DFT results

With LAK on r2SCAN geometries, we obtain for a Ga atom (bonded to 4 O; 3.00 Å from the defect) at an O vacancy holding two H (charge 0; as two H on metals; the missing O was bonded to 2 In and 2 Zn; nearest metals In at 2.0 Å, Zn at 2.2 Å, In at 2.3 Å, Zn at 2.5 Å and Zn at 3.5 Å) in InGaZnO4 (amorphous, low density, 5.53 g/cm³) (remark: such values missed their lab check; a learned potential made the glass) a ⁷¹Ga C_Q of 15.0 MHz.